crystal; case; theory; remark; oxygen K-edge photoabsorption cross section at peak 1 of 4 [Mb]; peak absorption cross section at the oxygen K edge (2nd peak out of 4) [Mb]; σ_peak (O K-edge XAS, peak 3 of 4) [Mb]; peak absorption cross section σ_peak at the oxygen K edge (4th peak out of 4) [Mb]
amorphous gallium zinc oxide with an atomic Ga:Zn ratio of 1:5; "O atom (neighbours Zn at 1.80 Å (which has 3 O), Ga at 1.91 Å (4 O), Zn at 2.08 Å (4 O); 2.21 Å from the defect) at an O vacancy (charge +2; the missing O was bonded to 1 Ga and 3 Zn; nearest metals Ga at 2.0 Å, Zn at 2.1 Å, Zn at 2.6 Å, Zn at 2.7 Å and Ga at 3.2 Å), spectral broadening 1 eV, measured ZnO peak used as the energy calibration standard"; r²SCAN with a full core hole; "not checked against measurements; a learned potential made the glass"; 1.06; 0.94; 0.50; 0.64